Calculated properties

hexagonal GaN, P-F pair (P_N–F_i), charge 0, spin 1/2, about Cs symmetry, nucleus: Ga with 4 N at 1.96 to 1.98 Å, 3.18 Å from the atom with the most spin
functional: hybrid DFT (HSE06)
remark: this charge is never the stable one
⁶⁹Ga nuclear quadrupole coupling eQV_zz/h: -5.95 MHz
nuclear quadrupole coupling asymmetry η: 0.53
site spin magnetisation (Voronoi-cell integration): -0.001 electrons
p-orbital spin population in the atom's PAW sphere: -0.001 electrons